Calculations on Pd<sub>5</sub>AgP in P4/mmm with r²SCAN yield an enthalpy of formation of -0.3 eV per atom.

With r2SCAN+rVV10, we obtain for CsHgSbS<sub>3</sub> in Cmc2<sub>1</sub> a magnetic moment per atom of 0.0 μB/atom.

With LDA, we obtain for Zr3Co in Cmcm a theoretical density of 7.48 g cm⁻³ and a total DOS at the Fermi energy of 1.09 per eV per atom. Measurements on it find a density of 7.07 g/cm³ (PuBr3 (BRe3) type).

With r²SCAN, we obtain for BeCoF5 in P4/n a calculated energy band gap of 1.0 eV.

With r2SCAN+U, we obtain for MoTcCl<sub>7</sub> in C2/m a volume of 26 Å³/atom.

With GGA-PBE, we obtain for CoAsS6 in P63 a theoretical density of 2.90 g cm⁻³, an E<sub>hull</sub> (compound itself excluded from the hull) of 45 meV per atom and a cohesive energy of the solid of 3.43 eV per atom.

Calculations on Sr<sub>2</sub>NiMnO<sub>6</sub> in P-3m1 with r²SCAN yield a magnetic moment per atom of 0.0 μB/atom.

Calculations on TaPtSi in Pnma with r²SCAN yield a shear modulus of 81.6 GPa and an E of 220 GPa.